| Compound | Symmetry | System | Method | Remark | Density of states within about 0.4 eV of the Fermi energy [states/eV per atom] |
|---|---|---|---|---|---|
| tetragonal W3SeO12 | P4mm | pressure: 4 GPa | PBE | doubtful | 0.084 |